{"formula": "TlAlSe2", "sg": "I4/mcm, No. 140", "xc": "r²SCAN+rVV10", "mean Bader charge on thallium atoms [e]": 0.58, "mean Bader charge on aluminum atoms [e]": 2.22, "mean Bader charge on selenium atoms [e]": -1.40}
{"formula": "Ba3Zn4Sn2", "sg": "C2/m, No. 12", "xc": "r²SCAN", "remark": "metallic, and in good metals electrons carry most of the heat", "bulk/shear modulus ratio": 1.74, "longitudinal elastic wave velocity (vl) [km/s]": 3.43, "transverse sound velocity [km/s]": 1.96, "mean sound velocity vm [km/s]": 2.17, "T_Debye [K]": 207, "κ_min [W/mK]": 0.42}
{"formula": "PbMgMnCl6", "sg": "P-31c, No. 163", "xc": "r²SCAN+U+rVV10", "enthalpy of formation [eV per atom]": -1.7}
{"formula": "CePaVO6", "sg": "P-31c, No. 163", "xc": "r²SCAN", "volume per atom [Å³ per atom]": 14}
{"formula": "Mn5SnO8", "sg": "C2", "xc": "r²SCAN+U", "elastic modulus c44 [GPa]": 57.2, "elastic modulus c55 [GPa]": 58.0, "elastic modulus c66 [GPa]": 75.9, "elastic modulus c15 [GPa]": 1.9, "elastic modulus c25 [GPa]": 0.9, "elastic modulus c35 [GPa]": -0.9}
{"formula": "C13H24ClNO", "sg": "P-1, No. 2", "xc": "r²SCAN+rVV10", "O-site Vzz [×10²¹ V/m²]": -13.9, "(Vxx − Vyy)/Vzz at the O site": 0.85, "O NQCC (absolute value) [MHz]": 8.63, "highest-frequency O NQR line [MHz]": 2.34, "N-site Vzz [×10²¹ V/m²]": -0.45, "(Vxx − Vyy)/Vzz at the N site": 0.92}
{"formula": "C26H26O8", "sg": "P-1, No. 2", "xc": "r²SCAN+rVV10", "volume per atom [Å³ per atom]": 9}
{"formula": "TlBiP2Se6", "sg": "P2_1/c, No. 14", "xc": "r²SCAN+rVV10 shifted to the HSE06 gap", "calculated absorption threshold measured from the band-gap energy [eV]": 0.26, "absorption threshold for vertical transitions at α = 10 μm⁻¹ [eV]": 2.50, "absorption coefficient at 589 nm from direct transitions [per μm]": 1.2, "maximum theoretical PV efficiency for a 0.5-micrometer-thick absorber (direct absorption only) [%]": 19.1}
{"formula": "Ca2Cu5Ga5", "sg": "Pmmm, No. 47", "xc": "r²SCAN", "colour parameter L*": 82, "CIELAB a*": 0.00, "yellowness (b*)": 0.00, "CIELAB chroma C*": 0.00}
{"formula": "BiGaSe3", "sg": "Ama2, No. 40", "xc": "HSE06", "calculated direct band gap [eV]": 1.98, "calculated band gap with SOC [eV]": 1.48, "calculated minimum direct band gap with spin-orbit coupling [eV]": 1.58}
{"formula": "Ra2Cu2CmNbO8", "sg": "P4/mmm, No. 123", "xc": "r²SCAN", "basal-plane hole effective mass [m_0]": 2.9}
{"formula": "Ba2PdAgAl6", "sg": "R-3m", "xc": "r²SCAN", "unscreened Drude ħω_p [eV]": 3.12, "minimum unscreened plasma energy over polarizations [eV]": 3.04, "lowest bulk plasmon energy [eV]": 11.34, "αs (opaque sample) [%]": 43, "luminous transmittance T_lum for a 10 nm thin film [%]": 20, "spectral width of the indefinite-permittivity range [eV]": 0.00}
{"formula": "MnGeF6", "sg": "Fm-3m, No. 225", "xc": "r²SCAN+U", "n-type DOS effective mass [m_0]": 0.56, "effective DOS Nc (T = 300 K) [per cm³]": 1e+19, "splitting between the lowest CB and the next like-spin CB [eV]": 1.47, "effective hole mass [m_0]": 2.2, "mdh* [m_0]": 3.9, "effective valence band density of states (300 K) [per cm³]": 1.9e+20}
{"formula": "LaIrSiH", "sg": "P4/nmm, No. 129", "xc": "r²SCAN", "unscreened Drude ħω_p [eV]": 3.42, "minimum unscreened plasma energy over polarizations [eV]": 3.25, "lowest bulk plasmon energy [eV]": 15.62, "αs (opaque sample) [%]": 57, "luminous transmittance T_lum for a 10 nm thin film [%]": 28, "spectral width of the indefinite-permittivity range [eV]": 0.00}
{"formula": "C6H4N4S", "sg": "Pbcn, No. 60", "xc": "r²SCAN+rVV10", "3p orbital population per S atom (occupied states)": 3.6, "DOS-weighted average of E − E_VBM over occupied S 3p states [eV]": -4.51}
{"formula": "VCoRhGe", "sg": "I-4m2, No. 119", "xc": "r²SCAN", "V-site Vzz [×10²¹ V/m²]": 1.93, "(Vxx − Vyy)/Vzz at the V site": 0.00, "V NQCC (absolute value) [MHz]": 2.42, "highest-frequency V NQR line [MHz]": 0.519, "Co-site Vzz [×10²¹ V/m²]": -0.19, "(Vxx − Vyy)/Vzz at the Co site": 0.00}